Computed values

vdW-DF-cx gives Cd3ZnTe2S2 [Pmm2] an average volume per atom of 28.3 Å³ per atom.
TASK gives InNaRb2F6 [No. 87] an effective mass of electrons of 0.80 m_0.
HISS predicts that MnFr2I2Cl4 [No. 139] has a calculated band gap of 1.42 eV.
OFR2 predicts that Au2Sb [No. 225] has a density of states within about 0.2 eV of the Fermi energy of 0.345 states/eV per atom and an average vF of 8.609 10⁵ m/s.
r2SCAN+rVV10 predicts that Fe2Y2BC [No. 74] has a density of states within about 0.4 eV of the Fermi energy of 0.893 states/eV per atom and an alloy formation enthalpy from the P4/nmm parent compounds YFeB and YFeC of 34.16 meV/atom.
r2SCAN meta-GGA predicts that IrCoLuGe2 [No. 119] (under biaxial strain of -0.75% in the (001) plane) has a cell parameter a of 3.962 angstrom, a cell length c of 10.23 angstrom, a density of 11.82 g/cm3, an average distance from each atom to its closest neighbor of 2.517 angstrom, a distance from cobalt to the closest atom in its first coordination shell of 2.381 angstrom and a longest Co bond length in the first coordination shell of 2.381 angstrom.
HSE06 hybrid DFT predicts that Cd3In2GaP3Se3 [Cm] (at 1 GPa) has a lowest zone-centre optic mode frequency (negative when imaginary) of 46.63 1/cm.
vdW-DF-cx predicts that CuPt2Ir [No. 47] has a lowest zone-centre optic mode frequency (negative when imaginary) of 85.60 1/cm.